Formula; Symmetry; Case; Theory; Remark; Result
WVO4; I41md, no. 109; -; optB88-vdW; -; density of states within about 0.4 eV of the Fermi level 0.403 states/eV per atom
V11Co; Immm, no. 71; -; TM; -; density of states within about 0.4 eV of the Fermi level 1.290 states/eV per atom
Magnéli phase Ti9O17; -; -2% biaxial strain in the (010) plane; WC; -; density of states within about 0.4 eV of the Fermi level 0.475 states/eV per atom
Si4Ge7C5; Pm; -; DFT (PBEsol); -; density of states within about 0.4 eV of the Fermi level 0.199 states/eV per atom
Sc2BiSb; P3m1, no. 156; P3m1 order with 12% unlike pairs; DFT (PBEsol); -; "density of states within about 0.4 eV of the Fermi level 0.286 states/eV per atom; energy relative to the P3m1 order with 25% unlike pairs 0.866 meV/atom"
AcMnTeO6; P-31c, no. 163; -; DFT (PBEsol); doubtful: the average over energy may be far from the value at the Fermi level itself, and can even change the other way; density of states within about 0.4 eV of the Fermi level 0.334 states/eV per atom
Ag8Al3Ga3; Pm, no. 6; Pm order with 67% unlike pairs; r2SCAN meta-GGA; -; density of states within about 0.4 eV of the Fermi level 0.268 states/eV per atom
NbPt3S3Se5; P3m1; +1.5% uniaxial strain along [0001]; GFN1-xTB (tight binding); doubtful: this method may have relaxed the cell to another structure than the given one; "density of states within about 0.4 eV of the Fermi level 0.819 states/eV per atom; energy relative to the unstrained cell 0.279 meV/atom; uniaxial stress, positive in tension 0.221 GPa"
CrZn; Pm-3m, no. 221; -; DFT-LDA; -; "density of states within about 0.4 eV of the Fermi level 0.861 states/eV per atom; largest spin moment on one atom 2.567 μB"
MoSn2; Fddd; -; r2SCAN meta-GGA; -; "density of states within about 0.4 eV of the Fermi level 0.468 states/eV per atom; shear modulus (Hill average) 69.99 GPa; Young's modulus (Hill average) 177.1 GPa; Poisson's ratio (Hill average) 0.265; longitudinal speed of sound in a polycrystal 4.976 km/s; transverse speed of sound in a polycrystal 2.813 km/s"
Sn3Zn3Se5Te; P4mm, no. 99; -; r2SCAN meta-GGA; -; density of states within about 0.4 eV of the Fermi level 0.175 states/eV per atom
UNi2B2C; I4/mmm, no. 139; -; N12; -; "density of states within about 0.4 eV of the Fermi level 1.026 states/eV per atom; largest spin moment on one atom 1.365 μB"
W2Ti2S3Te5; P3m1, no. 156; -; r2SCAN+rVV10; -; density of states within about 0.4 eV of the Fermi level 0.372 states/eV per atom
Ba3WN3; Cmcm, no. 63; -; DFT-LDA; -; density of states within about 0.4 eV of the Fermi level 0.384 states/eV per atom
In4SbAs3Ge4S4; R3m, no. 160; on the lattice of In4SbAs3Sn4S4; HSE06 hybrid DFT; -; density of states within about 0.4 eV of the Fermi level 0.066 states/eV per atom
gamma-brass Au9In4; -; -1.5% biaxial strain in the (001) plane; r2SCAN+SOC; -; density of states within about 0.4 eV of the Fermi level 0.219 states/eV per atom